At the r2SCAN level, a (100)-oriented surface of CrCo5 (C2/m, #12) (3.7 Å slab) (remark: doubtful) shows a specific surface energy of 2.7 J/m2.

At the WC level, a (10-10)-oriented surface of CoPd (P-3m1, #164) (9.1 Å slab) (remark: doubtful: it includes the strain energy of another functional's geometry) shows a specific surface energy of 2.2 J/m2.

According to DSH, Zr substituting for In (site 2 of 2) in Zn3In2Se6 (R3) (1 in 6) has a calculated width of the largest electronic gap close to EF of 1.671 eV, a net μ_spin per cell of 1 Bohr magnetons and a largest atomic spin magnetic moment of 0.345 Bohr magnetons.

At the MACE-MPA-0 (machine-learned potential) level, La2Pd2Zn (C2/m, #12) shows an average volume per atom of 23 Å³/atom.

At the rMS-RPBEl level, Ag incorporated on the Co sublattice in Co2AlSi2 (P-3m1, #164) (sublattice concentration 1/12) shows a DOS within ~0.4 eV of EF of 0.263 states/eV per atom.

According to HSE03, a (010)-oriented surface of ordered Sc0.25In0.25Ga0.5N (C2/m, #12) (7.8 Å slab) has a calculated smallest direct gap of 0.312 eV.

According to r2SCAN, a neutral Pd vacancy (site 4 of 7) in Pt3Pd13 (Amm2) (32-atom cell) has a DOS within ~0.4 eV of EF of 1.593 states/eV per atom.

According to CAM-B3LYP, ordered PbSi0.5Ge0.5O3 (Fm-3m, #225) has a calculated bandgap energy of 4.8 eV.

At the PBEsol level, ScAgSnS4 (Imma, #74) shows a polycrystalline shear modulus in the Voigt-Reuss-Hill approximation of 23.28 GPa, a VRH Young's modulus of 63.23 GPa, a Voigt-Reuss-Hill Poisson ratio ν_VRH of 0.358, a speed of sound (longitudinal, polycrystalline) of 4.901 km/s, a transverse sound velocity vt of the polycrystalline aggregate of 2.304 km/s and an elastic-constant Debye temperature TD of 277.1 K.

At the HSE06 level, a neutral In vacancy in VNi6In (P4/mmm, #123) (supercell of 32 atoms) shows a DOS within ~0.4 eV of EF of 0.538 states/eV per atom.

According to PET-MAD-S 1.6 (machine-learned potential), InGa4AsSb4 (Imm2) has a lowest optical-branch frequency at the BZ center (negative for an imaginary mode) of 49.16 cm-1.

At the HISS level, Bi substituting for As in Ag3AsSe4 (Pmn21) (1 in 4) (remark: doubtful) shows a calculated width of the largest electronic gap close to EF of 0.915 eV.